hexagonal Ag1 Nd3 S7 Si1 (space group P63, #173); r²SCAN; root-mean-square displacement of silver along the c axis at 298 K: 0.124 angstrom; square root of the mean-square displacement (MSD) of Ag along an axis normal to c at 298 K: 0.096 angstrom; root-mean-square displacement of neodymium along the c axis at 298 K: 0.085 angstrom; square root of the mean-square displacement (MSD) of Nd along an axis normal to c at 298 K: 0.085 angstrom; root-mean-square displacement of silicon along the c axis at 298 K: 0.074 angstrom; square root of the mean-square displacement (MSD) of Si along an axis normal to c at 298 K: 0.085 angstrom
rhombohedral O6 Pt1 Sr3 Zn1 (space group R-3c, #167); r²SCAN; root-mean-square displacement of oxygen along the c axis at 298 K: 0.097 angstrom; square root of the mean-square displacement (MSD) of O along an axis normal to c at 298 K: 0.091 angstrom
rhombohedral Ni3 Sn4 (space group R-3m, #166); r²SCAN; root-mean-square displacement of nickel along the c axis at 298 K: 0.078 angstrom; square root of the mean-square displacement (MSD) of Ni along an axis normal to c at 298 K: 0.085 angstrom; root-mean-square displacement of tin along the c axis at 298 K: 0.085 angstrom; square root of the mean-square displacement (MSD) of Sn along an axis normal to c at 298 K: 0.080 angstrom
monoclinic Mn1 O6 P2 (space group C2/c, #15); r²SCAN+U; O a-axis RMS displacement at 298 K: 0.095 angstrom; O rms displacement from equilibrium along b, ⟨u_b²⟩^(1/2), at 298 K: 0.116 angstrom; root-mean-square displacement of oxygen along the c axis at 298 K: 0.098 angstrom
triclinic O6 Sr3 V2 (space group P-1, #2); r²SCAN+U; O a-axis RMS displacement at 298 K: 0.085 angstrom; O rms displacement from equilibrium along b, ⟨u_b²⟩^(1/2), at 298 K: 0.091 angstrom; root-mean-square displacement of oxygen along the c axis at 298 K: 0.089 angstrom
monoclinic Bi1 N1 O5 Sr1 (space group Cm, #8); r²SCAN; N a-axis RMS displacement at 298 K: 0.122 angstrom; N rms displacement from equilibrium along b, ⟨u_b²⟩^(1/2), at 298 K: 0.134 angstrom; root-mean-square displacement of nitrogen along the c axis at 298 K: 0.129 angstrom; O a-axis RMS displacement at 298 K: 0.170 angstrom; O rms displacement from equilibrium along b, ⟨u_b²⟩^(1/2), at 298 K: 0.172 angstrom; root-mean-square displacement of oxygen along the c axis at 298 K: 0.158 angstrom
hexagonal diamond Si (space group P63/mmc, #194); r²SCAN; root-mean-square displacement of silicon along the c axis at 298 K: 0.075 angstrom; square root of the mean-square displacement (MSD) of Si along an axis normal to c at 298 K: 0.078 angstrom
rhombohedral Mg2 Mo1 Nb1 O6 (space group R3, #146); r²SCAN+U; root-mean-square displacement of magnesium along the c axis at 298 K: 0.079 angstrom; square root of the mean-square displacement (MSD) of Mg along an axis normal to c at 298 K: 0.073 angstrom; root-mean-square displacement of niobium along the c axis at 298 K: 0.056 angstrom; square root of the mean-square displacement (MSD) of Nb along an axis normal to c at 298 K: 0.056 angstrom; root-mean-square displacement of molybdenum along the c axis at 298 K: 0.055 angstrom; square root of the mean-square displacement (MSD) of Mo along an axis normal to c at 298 K: 0.053 angstrom
tetragonal Ag2 Al1 In1 Te4 (space group I-4, #82); r²SCAN+rVV10; root-mean-square displacement of tellurium along the c axis at 298 K: 0.135 angstrom; square root of the mean-square displacement (MSD) of Te along an axis normal to c at 298 K: 0.128 angstrom
monoclinic Cr1 F4 Sn1 (space group C2/c, #15); r²SCAN+U; Cr a-axis RMS displacement at 298 K: 0.118 angstrom; Cr rms displacement from equilibrium along b, ⟨u_b²⟩^(1/2), at 298 K: 0.102 angstrom; root-mean-square displacement of chromium along the c axis at 298 K: 0.091 angstrom; Sn a-axis RMS displacement at 298 K: 0.147 angstrom; Sn rms displacement from equilibrium along b, ⟨u_b²⟩^(1/2), at 298 K: 0.105 angstrom; root-mean-square displacement of tin along the c axis at 298 K: 0.119 angstrom
K3BP2 (space group C2/c); r²SCAN+rVV10; P a-axis RMS displacement at 298 K: 0.143 angstrom; P rms displacement from equilibrium along b, ⟨u_b²⟩^(1/2), at 298 K: 0.170 angstrom; root-mean-square displacement of phosphorus along the c axis at 298 K: 0.139 angstrom
monoclinic Be2 Te3 Zn1 (space group Cc, #9); r²SCAN; Te a-axis RMS displacement at 298 K: 0.088 angstrom; Te rms displacement from equilibrium along b, ⟨u_b²⟩^(1/2), at 298 K: 0.088 angstrom; root-mean-square displacement of tellurium along the c axis at 298 K: 0.089 angstrom
orthorhombic In2 La1 Pd1 (space group Cmcm, #63); r²SCAN; In a-axis RMS displacement at 298 K: 0.104 angstrom; In rms displacement from equilibrium along b, ⟨u_b²⟩^(1/2), at 298 K: 0.107 angstrom; root-mean-square displacement of indium along the c axis at 298 K: 0.092 angstrom
TiRu3O8 (space group Immm); r²SCAN; O a-axis RMS displacement at 298 K: 0.063 angstrom; O rms displacement from equilibrium along b, ⟨u_b²⟩^(1/2), at 298 K: 0.072 angstrom; root-mean-square displacement of oxygen along the c axis at 298 K: 0.072 angstrom
tetragonal Cu2 Mg1 Se4 Sn1 (space group P-42m, #111); r²SCAN; root-mean-square displacement of copper along the c axis at 298 K: 0.146 angstrom; square root of the mean-square displacement (MSD) of Cu along an axis normal to c at 298 K: 0.137 angstrom; root-mean-square displacement of magnesium along the c axis at 298 K: 0.124 angstrom; square root of the mean-square displacement (MSD) of Mg along an axis normal to c at 298 K: 0.118 angstrom; root-mean-square displacement of tin along the c axis at 298 K: 0.100 angstrom; square root of the mean-square displacement (MSD) of Sn along an axis normal to c at 298 K: 0.102 angstrom
Sr3Fe3TaSi2O14 (space group P321); r²SCAN+U; root-mean-square displacement of strontium along the c axis at 298 K: 0.090 angstrom; square root of the mean-square displacement (MSD) of Sr along an axis normal to c at 298 K: 0.098 angstrom; root-mean-square displacement of iron along the c axis at 298 K: 0.081 angstrom; square root of the mean-square displacement (MSD) of Fe along an axis normal to c at 298 K: 0.088 angstrom; root-mean-square displacement of tantalum along the c axis at 298 K: 0.068 angstrom; square root of the mean-square displacement (MSD) of Ta along an axis normal to c at 298 K: 0.087 angstrom
X2-Sc2SiO5; r²SCAN; O a-axis RMS displacement at 298 K: 0.084 angstrom; O rms displacement from equilibrium along b, ⟨u_b²⟩^(1/2), at 298 K: 0.084 angstrom; root-mean-square displacement of oxygen along the c axis at 298 K: 0.086 angstrom
rhombohedral La(HCO2)3 (space group R3m, #160); r²SCAN; root-mean-square displacement of lanthanum along the c axis at 298 K: 0.077 angstrom; square root of the mean-square displacement (MSD) of La along an axis normal to c at 298 K: 0.083 angstrom; root-mean-square displacement of hydrogen along the c axis at 298 K: 0.128 angstrom; square root of the mean-square displacement (MSD) of H along an axis normal to c at 298 K: 0.256 angstrom; root-mean-square displacement of carbon along the c axis at 298 K: 0.098 angstrom; square root of the mean-square displacement (MSD) of C along an axis normal to c at 298 K: 0.127 angstrom
Rb2AgCl3 (space group Pnma); r²SCAN+rVV10; Rb a-axis RMS displacement at 298 K: 0.158 angstrom; Rb rms displacement from equilibrium along b, ⟨u_b²⟩^(1/2), at 298 K: 0.152 angstrom; root-mean-square displacement of rubidium along the c axis at 298 K: 0.159 angstrom; Ag a-axis RMS displacement at 298 K: 0.174 angstrom; Ag rms displacement from equilibrium along b, ⟨u_b²⟩^(1/2), at 298 K: 0.178 angstrom; root-mean-square displacement of silver along the c axis at 298 K: 0.184 angstrom
Sr2Mn2O4Se (space group Pnma); r²SCAN; O a-axis RMS displacement at 298 K: 0.086 angstrom; O rms displacement from equilibrium along b, ⟨u_b²⟩^(1/2), at 298 K: 0.082 angstrom; root-mean-square displacement of oxygen along the c axis at 298 K: 0.100 angstrom; Se a-axis RMS displacement at 298 K: 0.099 angstrom; Se rms displacement from equilibrium along b, ⟨u_b²⟩^(1/2), at 298 K: 0.114 angstrom; root-mean-square displacement of selenium along the c axis at 298 K: 0.097 angstrom
Ba2Hf3O8 (space group C2/m); r²SCAN; Ba a-axis RMS displacement at 298 K: 0.080 angstrom; Ba rms displacement from equilibrium along b, ⟨u_b²⟩^(1/2), at 298 K: 0.087 angstrom; root-mean-square displacement of barium along the c axis at 298 K: 0.091 angstrom; Hf a-axis RMS displacement at 298 K: 0.077 angstrom; Hf rms displacement from equilibrium along b, ⟨u_b²⟩^(1/2), at 298 K: 0.069 angstrom; root-mean-square displacement of hafnium along the c axis at 298 K: 0.065 angstrom
Y3Ag4InS8 (space group R-3m); r²SCAN+rVV10; root-mean-square displacement of silver along the c axis at 298 K: 0.182 angstrom; square root of the mean-square displacement (MSD) of Ag along an axis normal to c at 298 K: 0.181 angstrom; root-mean-square displacement of yttrium along the c axis at 298 K: 0.138 angstrom; square root of the mean-square displacement (MSD) of Y along an axis normal to c at 298 K: 0.098 angstrom; root-mean-square displacement of indium along the c axis at 298 K: 0.116 angstrom; square root of the mean-square displacement (MSD) of In along an axis normal to c at 298 K: 0.107 angstrom
orthorhombic Ge1 Hg2 O4 (space group Fddd, #70); r²SCAN+rVV10; Hg a-axis RMS displacement at 298 K: 0.107 angstrom; Hg rms displacement from equilibrium along b, ⟨u_b²⟩^(1/2), at 298 K: 0.124 angstrom; root-mean-square displacement of mercury along the c axis at 298 K: 0.087 angstrom; Ge a-axis RMS displacement at 298 K: 0.093 angstrom; Ge rms displacement from equilibrium along b, ⟨u_b²⟩^(1/2), at 298 K: 0.101 angstrom; root-mean-square displacement of germanium along the c axis at 298 K: 0.080 angstrom
monoclinic Cu2 O8 Ru3 (space group C2/m, #12); r²SCAN; Cu a-axis RMS displacement at 298 K: 0.083 angstrom; Cu rms displacement from equilibrium along b, ⟨u_b²⟩^(1/2), at 298 K: 0.070 angstrom; root-mean-square displacement of copper along the c axis at 298 K: 0.081 angstrom; Ru a-axis RMS displacement at 298 K: 0.069 angstrom; Ru rms displacement from equilibrium along b, ⟨u_b²⟩^(1/2), at 298 K: 0.054 angstrom; root-mean-square displacement of ruthenium along the c axis at 298 K: 0.055 angstrom
tetragonal Ag4 Au4 In1 (space group I4/mmm, #139); r²SCAN; root-mean-square displacement of silver along the c axis at 298 K: 0.107 angstrom; square root of the mean-square displacement (MSD) of Ag along an axis normal to c at 298 K: 0.107 angstrom; root-mean-square displacement of gold along the c axis at 298 K: 0.108 angstrom; square root of the mean-square displacement (MSD) of Au along an axis normal to c at 298 K: 0.109 angstrom; root-mean-square displacement of indium along the c axis at 298 K: 0.106 angstrom; square root of the mean-square displacement (MSD) of In along an axis normal to c at 298 K: 0.104 angstrom
trigonal Ga1 In1 O6 W1 (space group P-31c, #163); r²SCAN; root-mean-square displacement of indium along the c axis at 298 K: 0.065 angstrom; square root of the mean-square displacement (MSD) of In along an axis normal to c at 298 K: 0.070 angstrom; root-mean-square displacement of gallium along the c axis at 298 K: 0.088 angstrom; square root of the mean-square displacement (MSD) of Ga along an axis normal to c at 298 K: 0.064 angstrom; root-mean-square displacement of tungsten along the c axis at 298 K: 0.071 angstrom; square root of the mean-square displacement (MSD) of W along an axis normal to c at 298 K: 0.058 angstrom
orthorhombic Pt1 S1 Si1 (space group Pca21, #29); r²SCAN; S a-axis RMS displacement at 298 K: 0.062 angstrom; S rms displacement from equilibrium along b, ⟨u_b²⟩^(1/2), at 298 K: 0.062 angstrom; root-mean-square displacement of sulfur along the c axis at 298 K: 0.062 angstrom
triclinic O5 Si1 V1 Zn1 (space group P-1, #2); r²SCAN+U; Zn a-axis RMS displacement at 298 K: 0.066 angstrom; Zn rms displacement from equilibrium along b, ⟨u_b²⟩^(1/2), at 298 K: 0.089 angstrom; root-mean-square displacement of zinc along the c axis at 298 K: 0.128 angstrom; V a-axis RMS displacement at 298 K: 0.061 angstrom; V rms displacement from equilibrium along b, ⟨u_b²⟩^(1/2), at 298 K: 0.066 angstrom; root-mean-square displacement of vanadium along the c axis at 298 K: 0.067 angstrom
La3Ru (space group Pnma); r²SCAN; La a-axis RMS displacement at 298 K: 0.129 angstrom; La rms displacement from equilibrium along b, ⟨u_b²⟩^(1/2), at 298 K: 0.130 angstrom; root-mean-square displacement of lanthanum along the c axis at 298 K: 0.133 angstrom; Ru a-axis RMS displacement at 298 K: 0.126 angstrom; Ru rms displacement from equilibrium along b, ⟨u_b²⟩^(1/2), at 298 K: 0.167 angstrom; root-mean-square displacement of ruthenium along the c axis at 298 K: 0.169 angstrom
rhombohedral O6 Sc2 Ti1 V1 (space group R3, #146); r²SCAN+U; root-mean-square displacement of scandium along the c axis at 298 K: 0.066 angstrom; square root of the mean-square displacement (MSD) of Sc along an axis normal to c at 298 K: 0.065 angstrom; root-mean-square displacement of titanium along the c axis at 298 K: 0.061 angstrom; square root of the mean-square displacement (MSD) of Ti along an axis normal to c at 298 K: 0.061 angstrom; root-mean-square displacement of vanadium along the c axis at 298 K: 0.061 angstrom; square root of the mean-square displacement (MSD) of V along an axis normal to c at 298 K: 0.059 angstrom
durangite (NaAl(AsO4)F); r²SCAN; F a-axis RMS displacement at 298 K: 0.095 angstrom; F rms displacement from equilibrium along b, ⟨u_b²⟩^(1/2), at 298 K: 0.077 angstrom; root-mean-square displacement of fluorine along the c axis at 298 K: 0.065 angstrom
CsGdCdSe3 (space group Cmcm); r²SCAN+rVV10; Cs a-axis RMS displacement at 298 K: 0.143 angstrom; Cs rms displacement from equilibrium along b, ⟨u_b²⟩^(1/2), at 298 K: 0.132 angstrom; root-mean-square displacement of cesium along the c axis at 298 K: 0.189 angstrom; Gd a-axis RMS displacement at 298 K: 0.091 angstrom; Gd rms displacement from equilibrium along b, ⟨u_b²⟩^(1/2), at 298 K: 0.126 angstrom; root-mean-square displacement of gadolinium along the c axis at 298 K: 0.093 angstrom